DFT results

trigonal magnesium cadmium zinc sulfide MgCdZnS3 (#156) by PBE -> elastic stiffness c13 38.65 GPa, elastic stiffness c33 105.4 GPa, elastic stiffness c44 17.99 GPa, Poisson's ratio (Hill) 0.338, longitudinal sound velocity vl (polycrystalline) 4.921 km s⁻¹, speed of sound (shear waves, polycrystal) 2.437 km s⁻¹
tetragonal niobium tantalum carbide NbTaC2 (#123) by PBE -> elastic stiffness c13 104.4 GPa, elastic stiffness c33 746.2 GPa, elastic stiffness c44 185.6 GPa
rhombohedral bismuth aluminum oxide BiAl3O6 (#146) by LDA -> elastic stiffness c13 91.58 GPa, elastic stiffness c33 330.0 GPa, elastic stiffness c44 87.61 GPa, Poisson's ratio (Hill) 0.274, longitudinal sound velocity vl (polycrystalline) 7.058 km s⁻¹, speed of sound (shear waves, polycrystal) 3.938 km s⁻¹
tetragonal HfNbCN (#123) by rev-vdW-DF2 -> elastic stiffness c13 120.8 GPa, elastic stiffness c33 576.4 GPa, elastic stiffness c44 145.7 GPa, Poisson's ratio (Hill) 0.238, longitudinal sound velocity vl (polycrystalline) 7.038 km s⁻¹, speed of sound (shear waves, polycrystal) 4.128 km s⁻¹
trigonal In2AlP2As (#156) by r2SCAN -> elastic stiffness c13 38.33 GPa, elastic stiffness c33 139.4 GPa, elastic stiffness c44 32.24 GPa, Poisson's ratio (Hill) 0.277, hardness (Vickers, empirical estimate) 5.549 GPa, longitudinal sound velocity vl (polycrystalline) 5.209 km s⁻¹
AlB2-type TaB2 (P6/mmm) by PBEsol -> elastic stiffness c13 209.2 GPa, elastic stiffness c33 487.1 GPa, elastic stiffness c44 232.3 GPa, Poisson's ratio (Hill) 0.224, longitudinal sound velocity vl (polycrystalline) 6.999 km s⁻¹, speed of sound (shear waves, polycrystal) 4.174 km s⁻¹
trigonal W2Mo2S7Se (#156) by GFN1-xTB (tight binding) (remark: doubtful: it relaxed to a cell whose proportions differ from the given one's by over 8%) -> elastic stiffness c13 12.33 GPa, elastic stiffness c33 86.86 GPa, elastic stiffness c44 9.90 GPa, Poisson's ratio (Hill) 0.272
rhombohedral Al2AsSb (#160) by PBE -> elastic stiffness c13 28.71 GPa, elastic stiffness c33 115.0 GPa, elastic stiffness c44 29.37 GPa